{"compound": "ordered W0.25Mo0.75C", "space_group": "P63/mmc", "system": "-1.2% biaxial strain in the (0001) plane", "method": "DFT-PBEsol", "density of states N(E) averaged over approximately E_F ± 0.4 eV [states/eV per atom]": 0.315, "strain energy [meV atom⁻¹]": 6.716, "mean in-plane stress σ_∥ (positive = tensile) [GPa]": -8.864}
{"compound": "MoSe8TiW2", "space_group": "Pmm2", "system": "at 1 GPa", "method": "PBE+D3(BJ)", "density of states N(E) averaged over approximately E_F ± 0.4 eV [states/eV per atom]": 0.318}
{"compound": "MgZn", "space_group": "P63/mmc", "system": "+1% biaxial strain in the (0001) plane", "method": "DFT-PBEsol", "density of states N(E) averaged over approximately E_F ± 0.4 eV [states/eV per atom]": 0.316, "mean in-plane stress σ_∥ (positive = tensile) [GPa]": 1.021}
{"compound": "CoNb", "space_group": "Pm-3m", "system": "+0.5% uniaxial strain along [111]", "method": "AM05", "density of states N(E) averaged over approximately E_F ± 0.4 eV [states/eV per atom]": 1.272, "highest spin magnetic moment among all atomic sites [μ_B]": 1.019}
{"compound": "Ni2Pt", "space_group": "I4/mmm", "method": "DFT-PBE", "density of states N(E) averaged over approximately E_F ± 0.4 eV [states/eV per atom]": 1.429, "spin polarization around the Fermi energy [%]": -48.68, "highest spin magnetic moment among all atomic sites [μ_B]": 0.683}
{"compound": "HfSi8Ti2Zr", "space_group": "Cm", "system": "at 4 GPa", "method": "DFT-PBE", "density of states N(E) averaged over approximately E_F ± 0.4 eV [states/eV per atom]": 0.269}
{"compound": "LuSbAs", "space_group": "C2", "system": "+1.5% uniaxial strain along [010]", "method": "RPBE", "density of states N(E) averaged over approximately E_F ± 0.4 eV [states/eV per atom]": 0.282}
{"compound": "HfMoCN", "space_group": "P-6", "method": "LAK", "density of states N(E) averaged over approximately E_F ± 0.4 eV [states/eV per atom]": 0.279}
{"compound": "Al5Cr", "space_group": "P6322", "system": "+1.5% biaxial strain in the (0001) plane, other dimensions held", "method": "DFT-PBE", "density of states N(E) averaged over approximately E_F ± 0.4 eV [states/eV per atom]": 0.335, "strain energy [meV atom⁻¹]": 5.245, "mean in-plane stress σ_∥ (positive = tensile) [GPa]": 3.715}
{"compound": "Mo5Ge3", "space_group": "I4/mcm", "system": "-1.6% biaxial strain in the (001) plane", "method": "DFT-PBE", "density of states N(E) averaged over approximately E_F ± 0.4 eV [states/eV per atom]": 0.692, "strain energy [meV atom⁻¹]": 10.82, "mean in-plane stress σ_∥ (positive = tensile) [GPa]": -7.387}
{"compound": "nickel sulphide", "space_group": "P63/mmc", "system": "on the lattice of CuS", "method": "DFT-PBE", "density of states N(E) averaged over approximately E_F ± 0.4 eV [states/eV per atom]": 1.057, "spin polarization around the Fermi energy [%]": -18.01, "highest spin magnetic moment among all atomic sites [μ_B]": 0.433, "experiment": "unstrained NiS (B8 (NiAs type), P63/mmc): ordered moment = 1.5 μB (for Ni, at 0 K)"}
{"compound": "monoclinic Bi2Rh", "system": "+3% biaxial strain in the (001) plane, other dimensions held", "method": "LAK", "density of states N(E) averaged over approximately E_F ± 0.4 eV [states/eV per atom]": 0.343}
{"compound": "Fe8PtNi3", "space_group": "P-3m1", "system": "+0.75% uniaxial strain along [0001]", "method": "DFT-PBEsol", "density of states N(E) averaged over approximately E_F ± 0.4 eV [states/eV per atom]": 1.120, "spin polarization around the Fermi energy [%]": -45.77, "highest spin magnetic moment among all atomic sites [μ_B]": 2.628, "strain energy [meV atom⁻¹]": 0.461, "σ (uniaxial, tension positive) [GPa]": 2.231}
{"compound": "HfTi2Nb3N6", "space_group": "C2/m", "system": "-1% uniaxial strain along [001]", "method": "DFT-PBE", "density of states N(E) averaged over approximately E_F ± 0.4 eV [states/eV per atom]": 0.415}
{"compound": "Sc2Ge3Te6", "space_group": "R3m", "method": "DFT (LDA)", "density of states N(E) averaged over approximately E_F ± 0.4 eV [states/eV per atom]": 0.242}
{"compound": "TaMo3S8", "space_group": "P-6m2", "method": "DFT-PBE", "remark": "doubtful", "density of states N(E) averaged over approximately E_F ± 0.4 eV [states/eV per atom]": 0.174}
{"compound": "C2SiW", "space_group": "Cm", "system": "+0.5% uniaxial strain along [100]", "method": "DFT (r2SCAN)", "remark": "doubtful: the average over energy may be far from the value at the Fermi level itself, and can even change the other way", "density of states N(E) averaged over approximately E_F ± 0.4 eV [states/eV per atom]": 0.319}
{"compound": "TaGeC2", "space_group": "P3m1", "system": "P3m1 order with 38% unlike pairs", "method": "DFT (LDA)", "density of states N(E) averaged over approximately E_F ± 0.4 eV [states/eV per atom]": 0.289, "ΔE relative to the P63mc configuration [meV atom⁻¹]": -50.30}
{"compound": "Nb2P3Ta", "space_group": "P3m1", "method": "DFT-PBE", "density of states N(E) averaged over approximately E_F ± 0.4 eV [states/eV per atom]": 0.534}
{"compound": "HfNb2O8W", "space_group": "C2/m", "system": "on the lattice of Nb2WVO8", "method": "PBE+U", "density of states N(E) averaged over approximately E_F ± 0.4 eV [states/eV per atom]": 0.495}
{"compound": "CHfN2Zr2", "space_group": "C2", "method": "DFT (LDA)", "density of states N(E) averaged over approximately E_F ± 0.4 eV [states/eV per atom]": 0.275}
{"compound": "C7GeSi7Sn", "space_group": "P3m1", "system": "+0.5% uniaxial strain along [0001]", "method": "DFT-PBEsol", "density of states N(E) averaged over approximately E_F ± 0.4 eV [states/eV per atom]": 0.141, "strain energy [meV atom⁻¹]": 0.381, "σ (uniaxial, tension positive) [GPa]": 2.047}
{"compound": "FeNbO8V2", "space_group": "C2/m", "method": "DFT-PBE", "remark": "not the ground state; doubtful", "density of states N(E) averaged over approximately E_F ± 0.4 eV [states/eV per atom]": 0.607, "spin polarization around the Fermi energy [%]": 8.45}
{"compound": "BiIPTa", "space_group": "P3m1", "method": "DFT (LDA)", "density of states N(E) averaged over approximately E_F ± 0.4 eV [states/eV per atom]": 0.687}